| crystal | space group | functional | result | measured |
|---|---|---|---|---|
| Sn2GeSi | R-3m | GFN1-xTB (tight binding) | elastic stiffness constant C44 15.70 GPa | - |
| TiNbAlC | P-6m2 | MACE-MPA-0 (machine-learned potential) | elastic stiffness constant C44 96.14 GPa; Poisson's ratio (Voigt–Reuss–Hill average) 0.247; longitudinal sound velocity v_l (polycrystalline) 7.243 km/s; aggregate shear-wave velocity V_S 4.196 km/s; Debye temperature (elastic) 570.4 K | - |
| Ti-Mo-Co compound Ti3Mo3Co7 | R3m | MACE-MPA-0 (machine-learned potential) | elastic stiffness constant C44 53.51 GPa; Poisson's ratio (Voigt–Reuss–Hill average) 0.345 | - |
| Mo-Mn-Al compound Mo3MnAl2 | P4mm | MACE-MPA-0 (machine-learned potential) | elastic stiffness constant C44 74.32 GPa; Poisson's ratio (Voigt–Reuss–Hill average) 0.322; longitudinal sound velocity v_l (polycrystalline) 6.070 km/s; aggregate shear-wave velocity V_S 3.112 km/s; Debye temperature (elastic) 424.7 K | - |
| chalcopyrite CdSnP2 | - | PET-MAD-S 1.6 (machine-learned potential) | elastic stiffness constant C44 36.75 GPa; Poisson's ratio (Voigt–Reuss–Hill average) 0.314; longitudinal sound velocity v_l (polycrystalline) 4.489 km/s; aggregate shear-wave velocity V_S 2.339 km/s; Debye temperature (elastic) 264.6 K | Debye temperature 264 K (chalcopyrite) |
| SnSb2S2Te2 | R-3m | PET-OMat-S (machine-learned potential) | elastic stiffness constant C44 21.82 GPa; Poisson's ratio (Voigt–Reuss–Hill average) 0.355 | - |
| InBiPCl | R3m | SevenNet-l3i5+D3(BJ) (machine-learned potential) | elastic stiffness constant C44 14.02 GPa; Poisson's ratio (Voigt–Reuss–Hill average) 0.384 | - |
| strontium manganese tin oxide Sr2MnSnO6 | P-3m1 | SevenNet-l3i5 (machine-learned potential) | elastic stiffness constant C44 0.57 GPa; largest normal-mode wavenumber at the simulation cell's Brillouin-zone center 637.3 cm^-1; Poisson's ratio (Voigt–Reuss–Hill average) 0.380 | - |